Compound, Space group, Method, Result
Na2AlTaO5, Cc, r²SCAN, shear modulus 69 GPa; Young's modulus 174 GPa
AlCuGeSiN4, Pc, r2SCAN+rVV10, volume 10.3 Å³ per atom
AlGdTeO6, P-31c, HSE06, theoretical band gap 5.55 eV
mercury gallium carbide (Hg2GaC), P21/c, r²SCAN, volume 21.1 Å³ per atom